crystal  symmetry  case  theory  remark  result
Si_ad on Ir/Si-terminated IrSi(010) (MnP prototype)  -  bulk-truncated surface  PBEsol + transition-state theory with r2SCAN vibrations  the same calculation in r2SCAN missed its lab check on pure metals' adatoms; the perfect crystal would probably distort at 0 K; this ideal face wouldn't be stable in equilibrium; the crystal distorts easily, so it may depend on the cell  log10 of the defect's own diffusion coefficient in cm²/s at 300 °C (across [100]) -10.5
RhSi  Pnma  V_Rh-V_Si divacancy  RPBE + transition-state theory with r2SCAN vibrations  the same calculation in r2SCAN missed its lab check on diffusion in compounds; a lower path may exist  log10 of the defect's own diffusion coefficient in cm²/s at 300 °C (along a) -13.5
aluminum vacancy on the Al/Hf-terminated (001) face of HfAl in the CrB structure  -  bulk-truncated surface  r2SCAN + transition-state theory with r2SCAN vibrations  this method missed its lab check on pure metals' adatoms; this ideal face wouldn't be stable in equilibrium  log10 of the defect's own diffusion coefficient in cm²/s at 300 °C (along [100]) -8.9; log10 of the surface mass-transport diffusivity δD in cm³/s at 100 °C (along [100], stoichiometric crystal) -33.0; log10 of the surface mass-transport diffusivity δD in cm³/s at 300 °C (along [100], stoichiometric crystal) -25.0; log10 of the surface mass-transport diffusivity δD in cm³/s at 400 °C (along [100], stoichiometric crystal) -22.8
Ni2Si  Pnma  Ni_Si–V_Si defect complex  RPBE + transition-state theory with r2SCAN vibrations  the same calculation in r2SCAN missed its lab check on diffusion in compounds  log10 of the defect's own diffusion coefficient in cm²/s at 300 °C (along b) -12.1
aluminum vacancy on the Al/Rh-terminated (110) face of RhAl in the CsCl structure  -  bulk-truncated surface  RPBE + transition-state theory with r2SCAN vibrations  the same calculation in r2SCAN missed its lab check on pure metals' adatoms  log10 of the defect's own diffusion coefficient in cm²/s at 300 °C (along [001]) -12.0; log10 of the surface mass-transport diffusivity δD in cm³/s at 100 °C (along [001], stoichiometric crystal) -46.1; log10 of the surface mass-transport diffusivity δD in cm³/s at 300 °C (along [001], stoichiometric crystal) -33.3; log10 of the surface mass-transport diffusivity δD in cm³/s at 400 °C (along [001], stoichiometric crystal) -29.8
adsorbed Si atom on R-3m CaSi2(0001) with Si termination  -  lowest-energy termination, no surface reconstruction  PBEsol + transition-state theory with r2SCAN vibrations  the same calculation in r2SCAN missed its lab check on pure metals' adatoms; this ideal face wouldn't be stable in equilibrium  log10 of the defect's own diffusion coefficient in cm²/s at 300 °C -9.6
Pd adatom on the Fe2P-type Pd2Si(10-11) surface with Pd termination  -  lowest-energy termination, no surface reconstruction  PBEsol + transition-state theory with r2SCAN vibrations  the same calculation in r2SCAN missed its lab check on pure metals' adatoms; the vibrations may not be converged with the k-points; the crystal distorts easily, so it may depend on the cell; may be far off, as the crystal is nearly unstable; the path runs obliquely to this direction  log10 of the defect's own diffusion coefficient in cm²/s at 300 °C (along [010]) -12.7
surface Si vacancy on Si-terminated RuSi(111) (CsCl structure)  -  lowest-energy termination, no surface reconstruction  r2SCAN + transition-state theory with r2SCAN vibrations  this method missed its lab check on pure metals' adatoms; this ideal face wouldn't be stable in equilibrium  log10 of the defect's own diffusion coefficient in cm²/s at 300 °C -5.4; log10 of the surface mass-transport diffusivity δD in cm³/s at 100 °C (stoichiometric crystal) -39.4; log10 of the surface mass-transport diffusivity δD in cm³/s at 300 °C (stoichiometric crystal) -28.7; log10 of the surface mass-transport diffusivity δD in cm³/s at 400 °C (stoichiometric crystal) -25.7
Rh vacancy on Rh-terminated Pnma Rh2Si(100)  -  lowest-energy termination, no surface reconstruction  PBEsol + transition-state theory with r2SCAN vibrations  the same calculation in r2SCAN missed its lab check on pure metals' adatoms; a lower form of the defect may exist  log10 of the defect's own diffusion coefficient in cm²/s at 300 °C (along [010]) -7.6; log10 of the surface mass-transport diffusivity δD in cm³/s at 100 °C (along [010], stoichiometric crystal) -20.8; log10 of the surface mass-transport diffusivity δD in cm³/s at 300 °C (along [010], stoichiometric crystal) -17.4; log10 of the surface mass-transport diffusivity δD in cm³/s at 400 °C (along [010], stoichiometric crystal) -16.4
the Si adatom on Si-terminated CuAl2-type Ta2Si(211)  -  top atoms shifted to the lowest form found in the cut's own cell  RPBE + transition-state theory with r2SCAN vibrations  the same calculation in r2SCAN missed its lab check on pure metals' adatoms; this form of the face wouldn't be stable in equilibrium  log10 of the defect's own diffusion coefficient in cm²/s at 300 °C (along [-111]) -10.4
the Al adatom on Al/Ni-terminated CsCl-type NiAl(211)  -  ideal cut  PBEsol + transition-state theory with r2SCAN vibrations  the same calculation in r2SCAN missed its lab check on pure metals' adatoms  log10 of the defect's own diffusion coefficient in cm²/s at 300 °C (across [01-1]) -10.4; log10 of the surface mass-transport diffusivity δD in cm³/s at 100 °C (across [01-1], stoichiometric crystal) -25.2; log10 of the surface mass-transport diffusivity δD in cm³/s at 300 °C (across [01-1], stoichiometric crystal) -19.8; log10 of the surface mass-transport diffusivity δD in cm³/s at 400 °C (across [01-1], stoichiometric crystal) -18.3
ScSi  Cmcm  V_Sc-V_Si divacancy  RPBE + transition-state theory with r2SCAN vibrations  the same calculation in r2SCAN missed its lab check on diffusion in compounds; a lower path may exist  log10 of the defect's own diffusion coefficient in cm²/s at 300 °C (along b) -17.7
Os2Al3  I4/mmm  Os on Al's site paired with one Al vacancy  RPBE + transition-state theory with r2SCAN vibrations  the same calculation in r2SCAN missed its lab check on diffusion in compounds; its lowest form is Os vacancy plus 2 × Os on Al's site; uses lower magnetic states in which it wasn't relaxed  log10 of the defect's own diffusion coefficient in cm²/s at 300 °C (in the basal plane) -15.5
single Al vacancy on CuAl(20-1) (C2/m structure, Al/Cu termination)  -  surface atoms displaced to the most stable 1×1 structure found, β = 125° setting  PBEsol + transition-state theory with r2SCAN vibrations  the same calculation in r2SCAN missed its lab check on pure metals' adatoms; its lowest form is Cu vacancy plus Cu on Al's site; this form of the face wouldn't be stable in equilibrium  log10 of the defect's own diffusion coefficient in cm²/s at 300 °C (along [0-10]) -9.0; log10 of the surface mass-transport diffusivity δD in cm³/s at 100 °C (along [0-10], stoichiometric crystal) -23.3; log10 of the surface mass-transport diffusivity δD in cm³/s at 300 °C (along [0-10], stoichiometric crystal) -18.6; log10 of the surface mass-transport diffusivity δD in cm³/s at 400 °C (along [0-10], stoichiometric crystal) -17.3
CaSi  Cmcm  silicon vacancy  r2SCAN + transition-state theory with r2SCAN vibrations  this method missed its lab check on diffusion in compounds; a lower path may exist; uses lower magnetic states in which it wasn't relaxed  log10 of the defect's own diffusion coefficient in cm²/s at 300 °C (along a) -30.7
Ni vacancy on the Si-terminated (101) surface of MnP-type NiSi  -  lowest-energy surface reconstruction found within the (1×1) cell  PBEsol + transition-state theory with r2SCAN vibrations  the same calculation in r2SCAN missed its lab check on pure metals' adatoms; a lower path may exist; may depend on the cell's size; this form of the face wouldn't be stable in equilibrium  log10 of the defect's own diffusion coefficient in cm²/s at 300 °C (across [010]) -20.8
Al3Li  Pm-3m  interstitial Al  r2SCAN + transition-state theory with r2SCAN vibrations  this method missed its lab check on diffusion in compounds; its lowest form is Al on Li's site plus Li interstitial; the barrier is too low for transition-state theory; an unusually small prefactor, for which the harmonic approximation is untested  log10 of the defect's own diffusion coefficient in cm²/s at 300 °C -1.9
LuSi  Cmcm  Lu-Si divacancy  r2SCAN + transition-state theory with r2SCAN vibrations  this method missed its lab check on diffusion in compounds; a lower path may exist  log10 of the defect's own diffusion coefficient in cm²/s at 300 °C (along b) -18.6
Al4Ca  I4/mmm  interstitial Ca  PBEsol + transition-state theory with r2SCAN vibrations  the same calculation in r2SCAN missed its lab check on diffusion in compounds; a lower path may exist  log10 of the defect's own diffusion coefficient in cm²/s at 300 °C (in the basal plane) -10.8
IrAl  Pm-3m  interstitial Ir  PBEsol + transition-state theory with r2SCAN vibrations  the same calculation in r2SCAN missed its lab check on diffusion in compounds  log10 of the defect's own diffusion coefficient in cm²/s at 300 °C -7.1
the Si adatom on Si-terminated C49 TiSi2(021)  -  ideal cut  r2SCAN + transition-state theory with r2SCAN vibrations  this method missed its lab check on pure metals' adatoms; another, rearranged cut of this plane is lower; this ideal face wouldn't be stable in equilibrium  log10 of the defect's own diffusion coefficient in cm²/s at 300 °C (along [100]) -5.6
Pd adatom on the Si-terminated (011) surface of MnP-type PdSi  -  lowest-energy termination, no surface reconstruction  PBEsol + transition-state theory with r2SCAN vibrations  the same calculation in r2SCAN missed its lab check on pure metals' adatoms; this ideal face wouldn't be stable in equilibrium  log10 of the defect's own diffusion coefficient in cm²/s at 300 °C (across [100]) -8.6; log10 of the surface mass-transport diffusivity δD in cm³/s at 100 °C (across [100], stoichiometric crystal) -36.4; log10 of the surface mass-transport diffusivity δD in cm³/s at 300 °C (across [100], stoichiometric crystal) -26.9; log10 of the surface mass-transport diffusivity δD in cm³/s at 400 °C (across [100], stoichiometric crystal) -24.2
HfSi2  Cmcm  V_Hf-V_Si divacancy  r2SCAN + transition-state theory with r2SCAN vibrations  this method missed its lab check on diffusion in compounds; a lower path may exist  log10 of the defect's own diffusion coefficient in cm²/s at 300 °C (along a) -23.0
YSi  Cmcm  yttrium interstitial  r2SCAN + transition-state theory with r2SCAN vibrations  this method missed its lab check on diffusion in compounds  log10 of the defect's own diffusion coefficient in cm²/s at 300 °C (along b) -12.9
Al8Mo3  C2/m  Mo_Al–V_Al defect complex, β = 101°  r2SCAN + transition-state theory with r2SCAN vibrations  this method missed its lab check on diffusion in compounds; a lower path may exist; uses lower magnetic states in which it wasn't relaxed  log10 of the defect's own diffusion coefficient in cm²/s at 300 °C (along a) -22.1
single Al adatom on the Ca-terminated (311) surface of C15-Al2Ca  -  lowest-energy termination, no surface reconstruction  PBEsol + transition-state theory with r2SCAN vibrations  the same calculation in r2SCAN missed its lab check on pure metals' adatoms; this ideal face wouldn't be stable in equilibrium  log10 of the defect's own diffusion coefficient in cm²/s at 300 °C (along [0-11]) -9.4
Al3Sc  Pm-3m  scandium vacancy  RPBE + transition-state theory with r2SCAN vibrations  the same calculation in r2SCAN missed its lab check on diffusion in compounds; a lower path may exist  log10 of the defect's own diffusion coefficient in cm²/s at 300 °C -27.3
Al3Ti  I4/mmm  Al_Ti–V_Ti defect complex, tetragonal D0_22-ordered, space group I4/mmm (No. 139)  r2SCAN + transition-state theory with r2SCAN vibrations  this method missed its lab check on diffusion in compounds  log10 of the defect's own diffusion coefficient in cm²/s at 300 °C (in the basal plane) -29.9
Ni2Al3  P-3m1  Ni-Al divacancy  PBEsol + transition-state theory with r2SCAN vibrations  the same calculation in r2SCAN missed its lab check on diffusion in compounds; a lower path may exist  log10 of the defect's own diffusion coefficient in cm²/s at 300 °C (in the basal plane) -13.9
Cu3Al  Pmmn  Cu vacancy, with the a axis shorter than b  RPBE + transition-state theory with r2SCAN vibrations  the same calculation in r2SCAN missed its lab check on diffusion in compounds  log10 of the defect's own diffusion coefficient in cm²/s at 300 °C (along c) -8.0
Pd2Al3  P-3m1  V_Pd-V_Al divacancy  PBEsol + transition-state theory with r2SCAN vibrations  the same calculation in r2SCAN missed its lab check on diffusion in compounds; a lower path may exist; an unusually large prefactor, for which the harmonic approximation is untested  log10 of the defect's own diffusion coefficient in cm²/s at 300 °C (along c) -11.9
ZrSi  Cmcm  Si on Zr's site paired with one Zr vacancy  PBEsol + transition-state theory with r2SCAN vibrations  the same calculation in r2SCAN missed its lab check on diffusion in compounds; a lower path may exist  log10 of the defect's own diffusion coefficient in cm²/s at 300 °C (along b) -30.4